DFT results

- hexagonal boron nitride, neutral boron vacancy (V_B), B-rich: r2SCAN+rVV10 unrelaxed E_form 10.78 eV, ΔM_tot 1 Bohr magnetons